OH-covered SiO₂ (101) surface (α-cristobalite model) with 4.9 (Si-O)3Si-OH groups per nm², etch step (*O)2(*S)SiF + HF(g) + HF(g) → (*O)(*S)SiF2 + *OH + HF(g) (HF breaking the Si-O back bond, with a second HF as the proton's relay; S in place of one of the site's O neighbours), 1.63 nm² cell / r2SCAN+rVV10 (remark: not checked against measurements; a better way to the gas may need less) / desorption energy of the product molecule 0.65 eV